Simulation summary

## clean monoclinic HfO2(001) slab, surface Hf atom (bonded to 6 O; 0.9 Å below the adsorbate-free surface's top heavy atom) beside reacted acetylacetone (enol) (split into C5H7O2 (on Hf) and H (on O)), surface concentration Γ = 0.95 nm⁻²
r2SCAN ΔSCF on r2SCAN+rVV10 geometries results
remark: its lab check passed, but had no case like this; the surface is metastable, as it has a lower form; its calibration, in a metal, may not carry over; other products may be lower; less sure for a transition metal in a compound
Hf 4f7/2 core ionization energy (relative to the vacuum level of the surface with no adsorbate, calibrated using one experimental peak): 22.02 eV